Simulation summary

Formula & Symmetry & Theory & V/N [Å3/atom] \\
\hline
rhombohedral BiCa$_{3}$O$_{14}$Ru$_{4}$ & R$\bar{3}$m & r2SCAN & 12.0 \\
Rb2NaCeCl6 & Fm-3m, no. 225 & r²SCAN+U & 32.1 \\
orthorhombic Au$_{2}$BaTe$_{2}$ & Pnma & r²SCAN+rVV10 & 28.8 \\
Ir2AgGa2 & P4/mbm & r2SCAN & 15.2 \\
cubic AsAuF$_{6}$ & F$\bar{4}$3m & r2SCAN & 14.9 \\
triclinic CoO$_{9}$P$_{3}$ & P$\bar{1}$ & r²SCAN+U & 12.1 \\
Ba2MgTaO6 & Fm-3m & r2SCAN & 13.8 \\
tetragonal P$_{2}$Sr$_{3}$ & I$\bar{4}$2d & r²SCAN+rVV10 & 30.0 \\